First-principles data

formula	space group	system	method	remark	computed energy gap [eV]
ZrPtSSe3	Pm	sheet, 3 layers	sX-LDA	-	0.48
Na3LiPtO4	#8	-	OFR2	doubtful: a missing or small moment may come from starting with too little spin, or none	0.00
Cu3In	#71	-	HSE06	-	0.00
Ti2Si	#194	(10-10)-oriented surface, 3.8 Å film	HSE06	-	0.00
InSnBr3	R-3	(0001) surface, 14.2 Å film	HSE06	-	3.00
NaO	Cmce	(110) surface, 6.4 Å film	HSE06	-	3.15
Pd2Au6Al	#12	(100)-oriented surface, 7.0 Å film	r2SCAN	-	0.00
TiPd2	I4/mmm	(001) surface, 4.3 Å film	optB88-vdW	-	0.00
CaNiO3	#167	-	BEEF-vdW	-	0.00
CaMgGe	#62	(100)-oriented surface, 7.4 Å film	HSE06	-	0.23
Ta3NbMo2	P4/mmm	(110) surface, 9.1 Å film	vdW-DF-cx	-	0.00
NbW2S3Te3	Cm	-	HSEsol	-	0.00